At the r²SCAN level, CaPdIrO6 (P-31c) shows a largest on-site spin moment (sphere-integrated) of 1.05 Bohr magnetons. According to r²SCAN, ZrNbCo2 (P21/m) has a largest on-site spin moment (sphere-integrated) of 0.96 Bohr magnetons. At the r²SCAN level, ScCr2Pd9 (P4/mmm) shows a largest on-site spin moment (sphere-integrated) of 3.45 Bohr magnetons. According to r²SCAN+U, MgMo2O10P2 (P1) has a largest on-site spin moment (sphere-integrated) of 1.46 Bohr magnetons.